With r2SCAN+D3(BJ), we obtain for oxygen difluoride in #141 (under 1 GPa pressure) (remark: without LO-TO splitting) a highest Γ-point phonon frequency of 1018 cm^-1. With HISS, we obtain for ScAlN2 in C2/m (remark: without LO-TO splitting) a highest Γ-point phonon frequency of 755 cm^-1.